According to SOGGA, CoFeMn<sub>2</sub>C<sub>4</sub> (I-4) (-3.6% strain along the [001] axis, no transverse cell relaxation) has a density of states within about 0.2 eV of the Fermi level of 0.437 states/eV per atom, a spin polarisation near the Fermi level of -89.40 % and a largest spin moment on one atom of 0.669 μB.
At the HSE06 level, FeRuP<sub>4</sub> (P2/m) ((001) plane strained biaxially by -1%) shows a volume of 13.1 Å³ per atom.
According to GGA-PBEsol, SnCuNiPd (Pmmm) (remark: without LO-TO splitting) has a highest zone-center phonon frequency of 232 cm⁻¹.
At the GGA-PBEsol level, YScSi (I4/mmm) shows a volume of 22.1 Å³ per atom.